Formula & Symmetry & Case & Theory & Remark & Result \\
\hline
VGeBi & I4mm & - & PBEsol+DMFT & - & maximum PM-phase persistent d-shell moment 0.725 μB; largest instantaneous d-shell moment m$_{inst}$ 2.083 μB; mass enhancement m*/m 1.642 \\
In$_2$B$_2$AsP$_3$ & P3m1 & - & DFT-r2SCAN & - & electronic DOS in a window of about ±0.2 eV centered on the Fermi energy 0.284 states/eV per atom \\
ScBr$_2$I & C2/m & on the lattice of TlBr2I & rev-vdW-DF2 & without LO-TO splitting & highest-frequency Γ mode without LO–TO splitting 152 1/cm \\
AuSi & Immm & - & DFT-HSE06 & without LO-TO splitting & highest-frequency Γ mode without LO–TO splitting 421 1/cm \\